{"formula": "tetragonal La4AgGa intermetallic", "sg": "P4/mcc, no. 124", "case": "V_La[0], supercell size: 24 atoms, reference: pure elements", "xc": "SevenNet-0 (machine-learned potential)", "remark": "doubtful: it relaxed to a cell whose proportions differ from the given one's by over 8%", "defect formation enthalpy ΔH_f [eV]": 1.01}
{"formula": "rhombohedral hafnium indium nitride Hf2InN", "sg": "R3m, no. 160", "case": "Hf_In[0], supercell size: 28 atoms, reference: pure elements", "xc": "HSE06", "remark": "doubtful: it includes the strain energy of another functional's geometry", "defect formation enthalpy ΔH_f [eV]": 0.82}
{"formula": "tetragonal ordered Cs0.5K0.5NaTe", "sg": "P4mm, no. 99", "case": "V_Na[0], supercell size: 24 atoms, reference: pure elements", "xc": "r²SCAN", "defect formation enthalpy ΔH_f [eV]": 2.71}
{"formula": "monoclinic tantalum tungsten vanadium carbide Ta2WV3C6", "sg": "C2/m, no. 12", "case": "Ta_V[0] (site 2 of 2), supercell size: 24 atoms, reference: pure elements", "xc": "BLYP", "remark": "doubtful: it includes the strain energy of another functional's geometry", "defect formation enthalpy ΔH_f [eV]": 0.23}